When the monoclinic Al1 Ga1 N3 Sc1(010) surface (space group C2/c) (13.9 Å thin film) is calculated with r²SCAN (remark: doubtful: it includes the strain energy of another functional's geometry), the surface energy is 2.02 J/m².
We ran PET-OMAD-S (machine-learned potential) on the orthorhombic C1 N2 Nb3(001) surface (space group Immm) (9.5 Å thin film) and found that its surface energy is 1.80 J/m².
We ran LDA on the tetragonal As1 Ta1(100) surface (space group I41md) (6.8 Å thin film) and found that its surface energy is 2.62 J/m².
We ran PBEsol on the (001) surface of TiRu2 (space group I41/amd) (11.7 Å film) and found that its surface energy is 2.70 J/m².
When the trigonal C1 Ge2 Si3(11-20) surface (space group P3m1) (5.4 Å thin film) is calculated with PBE, the surface energy is 0.69 J/m².
We ran PBE on the rhombohedral C1 Hf3 N3 Zr1(11-20) surface (space group R3m) (6.5 Å thin film) and found that its surface energy is 2.89 J/m².
We ran PET-MAD-S 1.6 (machine-learned potential) on the trigonal Ag1 As2 La1 Zn1(11-20) surface (space group P3m1) (4.3 Å thin film) and found that its surface energy is 0.69 J/m².
We ran PBEsol on the orthorhombic O2 Ti1(001) surface (space group Pnma) (13.5 Å thin film) and found that its surface energy is 0.79 J/m². Measurements on O2 Ti1 (rutile, P42/mnm) find a mean surface energy of 2.2 J/m² (calorimetry).
When the orthorhombic Nb2 O5(010) surface (space group Pmmn) (12.9 Å thin film) is calculated with PBE (remark: doubtful: it includes the strain energy of another functional's geometry), the surface energy is 0.51 J/m².
When the trigonal Al2 Ge2 La1(11-20) surface (space group P-3m1) (6.5 Å thin film) is calculated with PET-OMAD-S (machine-learned potential), the surface energy is 0.85 J/m².
We ran PET-MAD-S 1.6 (machine-learned potential) on the monoclinic Au1 Cu1 Hf2 Zr2(100) surface (space group C2/m) (5.6 Å thin film) and found that its surface energy is 2.55 J/m².
We ran PBEsol on the orthorhombic ordered W0.5Mo0.5Ge0.5Si1.5(010) surface (space group Amm2) (9.1 Å thin film) and found that its surface energy is 2.32 J/m².
We ran CHGNet 0.3.0 (machine-learned potential) on the orthorhombic ordered In0.5Ga0.5P(100) surface (space group Pmn21) (8.0 Å thin film) and found that its surface energy is 0.26 J/m².
When the antifluorite Mg2Sn(110) surface (space group Fm-3m) (11.9 Å thin film) is calculated with PBEsol, the surface energy is 0.69 J/m².
When the Rh(111) surface (8.8 Å thin film) is calculated with PBEsol, the surface energy is 2.43 J/m².
When the MnP-type CoAs(010) surface (7.0 Å thin film) is calculated with MACE-MPA-0 (machine-learned potential), the surface energy is 1.19 J/m².
We ran WC on the orthorhombic C6 Li1 Na5(010) surface (space group Imm2) (18.2 Å thin film) (remark: doubtful: it includes the strain energy of another functional's geometry) and found that its surface energy is 0.45 J/m².
We ran PBEsol on the (11-20) surface of Sc2In (space group P63/mmc) (10.0 Å film) and found that its surface energy is 1.27 J/m².
We ran PBEsol on the rhombohedral ordered Hg0.8Zn0.2Se(11-20) surface (space group R3m) (8.7 Å thin film) (remark: doubtful: it includes the strain energy of another functional's geometry) and found that its surface energy is 0.20 J/m².
When the trigonal Al2 N1 P1(11-20) surface (space group P3m1) (7.0 Å thin film) is calculated with PBE, the surface energy is 0.35 J/m².
We ran PBEsol on the (010) surface of BaAg2SnS4 (space group I222) (3.6 Å film) and found that its surface energy is 0.27 J/m².
When the cubic Au1 Pd1(110) surface (space group Pm-3m) (9.1 Å thin film) is calculated with MACE-MPA-0 (machine-learned potential), the surface energy is 1.08 J/m².
We ran MS2 on the (001) surface of GeSb (space group Fm-3m) (11.4 Å film) (remark: doubtful: it includes the strain energy of another functional's geometry) and found that its surface energy is 0.44 J/m².
When the trigonal Ge2 Se1 Sn1 Te2(11-20) surface (space group P3m1) (4.2 Å thin film) is calculated with r²SCAN, the surface energy is 0.21 J/m².